Compound	Space group	Case	Functional	Remark	Isotropic ²⁹Si hyperfine coupling a [MHz]	Axial ²⁹Si hyperfine coupling b (A∥ = a + 2b) [MHz]
3C-SiC	F-43m	Mn-for-Si substitution, 3C polytype, charge -1, spin 2, about Cs symmetry, nucleus: Si with 4 C at 1.83 to 1.89 Å, 3.11 Å from the atom with the most spin	PBEsol on HSE06 geometries	the isotropic part lacks core polarization	-6.60	-0.45
c-Si	-	Co interstitial, charge 0, spin 1/2, about D3d symmetry, nucleus: Si with 4 Si at 2.33 to 2.36 Å, 4.49 Å from the atom with the most spin, mean of 6 alike	PBEsol on HSE06 geometries	not HSE06's ground state; another electronic state than HSE06's; not a gapped ground state in this method; the isotropic part lacks core polarization	0.70	-0.65